| Crystal | Symmetry | Case | Method | Volume [Å³/atom] |
|---|---|---|---|---|
| orthorhombic SnSi3C2Ge2 | Pmm2, no. 25 | uniaxial strain ε = -1.5% along [010] | GGA-PBEsol | 16.2 |
| monoclinic MoWO6 | Pm, no. 6 | biaxial ε∥ = +2%, (001) plane | rev-vdW-DF2 | 12.9 |
| orthorhombic Ni2Fe | Cmmm, no. 65 | biaxial ε∥ = -0.75%, (100) plane | EAM (force field) | 10.3 |
| trigonal TiSiC2 | P3m1, no. 156 | - | r²SCAN+rVV10 | 11.6 |